compound, case, method, remark, result
SnO2 (P42/mnm) with Mo on 6.25% of the Sn sites (1.7×10²¹ cm⁻³), "periodic array of neutral dopants, at the undoped r2SCAN lattice, no spin-orbit coupling", r2SCAN, "not checked against measurements; dopant states pin the Fermi level, so the carrier count is an estimate", mean energy of the lowest majority-spin Mo d level in the conduction band (above the valence band edge) 2.17 eV; bottom of the lowest majority-spin Mo d level in the conduction band (above the valence band edge) 2.13 eV; top of the lowest majority-spin Mo d level in the conduction band (above the valence band edge) 2.21 eV; fractional occupation of the lowest-energy majority-spin Mo d level in the CB 98 %; share on Mo of the lowest majority-spin Mo d level in the conduction band 71 %
reaction CNH* → NH* + C* on N-terminated ε-TaN(10-11), -, rev-vdW-DF2, not checked against measurements, ΔE of reaction with adsorbates at infinite separation -0.45 eV
gaseous SnCl(OH)3⁻, "doublet, anion of: chlorotrihydroxotin", ωB97X-D3(BJ), -, Hirshfeld atomic charge of Sn 0.42 e; Hirshfeld atomic charge of Cl -0.46 e; lowest Hirshfeld group charge among the hydroxyl ligands -0.33 e; highest sum of O and H Hirshfeld charges within one hydroxo ligand -0.32 e; Hirshfeld spin population on the Sn atom 0.56; Hirshfeld spin population on the Cl atom 0.16
bare (110) face of RuAl, "Cl atom (bonded to P; one of 2 alike) of intact adsorbed PCl3, at a coverage of 1.00/nm²", PBEsol ΔSCF on r²SCAN+rVV10 geometries, "its lab check passed, but had no case like this; at best metastable, as a reacted form is lower", Fermi-referenced Cl 2p3/2 XPS binding energy calibrated to a single measured peak 198.91 eV
SiH₂I₂ adsorbed on single-layer MoS₂ without a substrate, "undissociated, 0.72 molecules/nm²", r²SCAN+rVV10, -, Bader net charge on the adsorbed molecule or its fragments 0.04 e; adsorption-induced vacuum level shift -0.10 eV
extra K atom in methyl-doped organosilicate glass (SiCOH) at one CH3 to three Si, midgap Fermi level, r2SCAN, not checked against measurements; the glass is a bond-switching model, preferred charge state 1 e
excess Si atom in non-crystalline Ti₄₂Si₈N₅₀, "seeded in the largest open-volume sites and relaxed, site-averaged", RPBE on r²SCAN geometries, the same calculation in r2SCAN missed its lab check; a learned potential made the glass; other atoms move most in some hops; the glass settled further at some sites; single hops understate the barrier to diffusion, "Em of the easiest single hop 0.92 eV; formation energy of the saddle-point configuration of the lowest-barrier hop, with μ_Si = E(bulk Si) 1.52 eV"
H:Si(001)-2×1, "band of the bend of SiH bonded to three Si (2 modes per cell) at the reacting site before the step BH3(g) + H* → BH2* + H2(g) (at a surface Ge atom next to Si), cell area 2.4 nm²", r²SCAN+rVV10, "not checked against measurements; this method's intensities are noisy on Si and Ge, and weak ones by twofold or more", out-of-plane IR intensity per cell 0.2 km/mol
a-In–Ga–Zn–O with cation ratio In:Ga:Zn = 5:1:6, "O atom (neighbours Ga at 1.86 Å (which has 4 O), Zn at 1.99 Å (4 O), Zn at 2.05 Å (4 O), Zn at 2.14 Å (4 O)), sample 3, generated by quenching, no defect introduced", HSE06 ΔSCF on r²SCAN geometries, not checked against measurements; a learned potential made the glass, O 1s BE shift vs. mean O BE of the defect-free film 0.97 eV
12-formula-unit anatase TiO₂ cell containing 2 Ga_Ti and 1 oxygen vacancy (V_O), "lowest-energy config. found, stress σ = 0", r²SCAN+rVV10, this method missed its lab check; these methods wrongly put other TiO2 phases below rutile, relative energy (rutile = 0) -10.4 meV per formula unit
surface vacancy on fcc Al(331), "supercell enlarged to 135 sites, unreconstructed", RPBE, not checked against measurements, "formation energy, with the bulk as the reference state 0.08 eV"
"hydroxylated TiO₂ (anatase) (001), 4.7 terminal OH/nm^2", "reaction O-H* + O-Ti(OiPr)3* → (O)2Ti(OiPr)2* + iPrOH (later ligand exchange; following O-H* + Ti(OiPr)4 → O-Ti(OiPr)3* + iPrOH; the grafted Ti is bonded to one O and one OH of the surface), 1.28 nm² surface cell", r²SCAN+rVV10, not checked against measurements, ΔE to the non-interacting products (reaction energy) 1.53 eV; reaction energy to separated products at the most favorable site found 0.65 eV; energy of reaction to the adsorbed products (desorption not included) 0.09 eV; desorption energy of the gaseous product 1.44 eV
gaseous HtBu-amd, "name: N,N'-di-tert-butylacetamidine", ωB97X-D3(BJ), -, minimum bond length d_min(C–H) 1.094 Å; longest C-H bond 1.103 Å; shortest C–C bond length 1.523 Å; longest C–C bond distance 1.538 Å; minimum bond length d_min(C–N) 1.274 Å; longest C-N bond 1.470 Å
InP (F-43m) with Sn on 3.7% of the In sites (7.3×10²⁰ cm⁻³), "periodic array of neutral dopants, at the undoped r2SCAN+rVV10 lattice, no spin-orbit coupling", HSE06 on r²SCAN geometries, not checked against measurements, "ΔEC on doping, lowest sublevel of the split edge -0.229 eV; unfolded spectral weight of the lowest component of the split conduction band minimum 81 %; conduction band edge shift ΔEc on doping (second-lowest split level) 0.387 eV; spectral weight of the second-lowest CBM-derived level 18 %"
Zr-N bond-breaking reaction in wet etching of an oxidized zirconium nitride surface (modeled as the cluster Zr(OH)₃-NHZr(OH)₃) by aqueous HF, "3 added explicit waters, c(etchant) = 1 mol/L, via initial addition of the new group to the metal", PBE0-D3(BJ)/SMD//B3LYP-D4, "this method missed its lab check; rough, as its top isn't a saddle; the metal has fewer neighbors than in many solids, so may react far more easily than its film; the metal may hold too few waters; ωB97M-V's barriers on metals are below measured ones; forms with a further bridge, which can be much lower, were left out", "effective activation Gibbs energy at 25 °C (maximum rise above the lowest preceding minimum, reactants included) 44.4 kJ mol⁻¹; per-bond log10 TST rate (rate in s⁻¹) for 1 M etchant at T = 25 °C 5.0"
"acetone adsorbed on diamond(100)-(2×1), with one H on each dimer atom", "coverage 0.99 per nm², intact", rev-vdW-DF2//r²SCAN+rVV10, not checked against measurements, binding energy to the surface (negative if bound) -0.29 eV